Calculated properties

* Ni-Rh-Al compound Ni2RhAl3 (#156): HSE03 N(E) within ~0.2 eV of EF 0.371 states/eV per atom
* W-Li compound WLi6 (#225): DFT-PBEsol (remark: doubtful: a missing or small moment may come from starting with too little spin, or none) N(E) within ~0.2 eV of EF 1.875 states/eV per atom, Hill shear modulus 13.63 GPa, VRH Young's modulus 34.56 GPa, elastic stiffness coefficient c11 36.11 GPa, elastic stiffness coefficient c12 19.14 GPa, elastic stiffness coefficient c44 18.73 GPa
* Ca2NiAu3Ga4 (P-4m2): HISS N(E) within ~0.2 eV of EF 0.321 states/eV per atom
* Co-Pt-Pd compound Co6PtPd (#123), uniaxially strained by +1.2% along [110]: r2SCAN-L N(E) within ~0.2 eV of EF 1.005 states/eV per atom, spin polarisation near the Fermi level -72.14 %, largest local spin magnetic moment μ_spin 1.850 Bohr magnetons
* Pd-Al compound Pd7Al (#139), (001) plane strained biaxially by -1.6%: DFT-PBEsol N(E) within ~0.2 eV of EF 1.093 states/eV per atom, average in-plane stress (tensile positive) -3.219 GPa
* mercury tin sulfide Hg3SnS4 (#221), cell parameters taken from Pb3SnS4: DFT-r2SCAN N(E) within ~0.2 eV of EF 0.200 states/eV per atom
* Zr-Cr-Au compound Zr2CrAu (#123): DFT (LDA) N(E) within ~0.2 eV of EF 0.982 states/eV per atom, mean magnitude of the group velocity on the Fermi surface 3.243 10⁵ m/s
* silver copper sulfide Ag2CuS2 (#14), under 16 GPa pressure: rMS-RPBEl N(E) within ~0.2 eV of EF 0.336 states/eV per atom
* LaCuO3 (Pm-3m): rSCAN N(E) within ~0.2 eV of EF 0.215 states/eV per atom
* Ta-Nb-W-Ti compound TaNb2W4Ti (#166): DFT-r2SCAN N(E) within ~0.2 eV of EF 0.852 states/eV per atom, Hill shear modulus 73.41 GPa, VRH Young's modulus 199.3 GPa, elastic stiffness coefficient c11 326.5 GPa, elastic stiffness coefficient c12 192.6 GPa, elastic stiffness coefficient c13 186.8 GPa
* tungsten diarsenide (#36), uniaxially strained by -0.5% along [001]: rSCAN N(E) within ~0.2 eV of EF 0.181 states/eV per atom
* nickel trialuminide (#47), -2.4% biaxial strain parallel to (010), zero out-of-plane strain: DFT (LDA) N(E) within ~0.2 eV of EF 0.396 states/eV per atom, mean magnitude of the group velocity on the Fermi surface 7.350 10⁵ m/s